Computed values

Q: What does r²SCAN give for MgNiN (P4/mmm)?
A: The enthalpy of formation is -0.45 eV per atom.

Task: estimate the PBE result for U2Ru3Si (R-3m).
Answer: magnetic moment per atom 0.21 μB per atom

Task: estimate the HSE06 result for olivine-type LuNaSiO<sub>4</sub>.
Answer: magnetic moment per atom 0.00 μB per atom

Q: What does a learned potential, which relaxed it where DFT didn't give for TiAlLiO<sub>4</sub> (Pmc2<sub>1</sub>)?
A: The average atomic volume at the MLIP-relaxed geometry is 9.35 Å3/atom, the E<sub>form</sub> (relaxed and evaluated with an ML potential) is -3.150 eV per atom and the MLIP E<sub>hull</sub> (MLIP-relaxed structure) is 44 meV per atom.